DFT results

According to AM05, CaMgTe2 in P3m1 (remark: doubtful: it includes the strain energy of another functional's geometry) has a formation enthalpy of -1.05 eV per atom.
According to DFT (PBEsol), a sheet of MoWReS5Se has a formation enthalpy of -0.69 eV per atom.